Calculated properties

At the r2SCAN level, Ti2TaRh [P4/mmm] shows a permittivity at 633 nm (ε1) of -3.2 and a permittivity at 633 nm (ε2) of 21.

At the r2SCAN level, orthorhombic Sr3Zn4Ga4 [Immm] shows a permittivity at 633 nm (ε1) of -6.0 and a permittivity at 633 nm (ε2) of 14.

According to r²SCAN+rVV10, monoclinic NiV2Se6 [C2/m] has a permittivity at 633 nm (ε1) of 9.1 and a permittivity at 633 nm (ε2) of 14.

According to r2SCAN, Y2AuGe3 [Fmmm] has a permittivity at 633 nm (ε1) of 2.0 and a permittivity at 633 nm (ε2) of 25.

At the r2SCAN level, TaWO6 [Fm-3m] shows a permittivity at 633 nm (ε1) of 4.6 and a permittivity at 633 nm (ε2) of 0.08.

At the r2SCAN level, ScNiRhIn [F-43m] shows a permittivity at 633 nm (ε1) of 1.3 and a permittivity at 633 nm (ε2) of 14.

At the r2SCAN level, tetragonal TiNiIrZn [I-4m2] shows a permittivity at 633 nm (ε1) of 6.0 and a permittivity at 633 nm (ε2) of 27.

According to r2SCAN, hexagonal KMo3Se3 [P63/m] has a permittivity at 633 nm (ε1) of 15 and a permittivity at 633 nm (ε2) of 2.7.